At the r2SCAN+rVV10 level, NEt3 adsorbed on amorphous HfO2 with 6.7 OH per nm² (0.84 intact molecules per nm²) (remark: one small patch, and a learned potential made the glass) shows a minimum N-Hf distance between adsorbate N and surface Hf of 2.78 Å, a largest C-N bond length change, adsorbed minus free molecule of 0.027 Å and a largest C-H bond length change, adsorbed minus free molecule of -0.018 Å.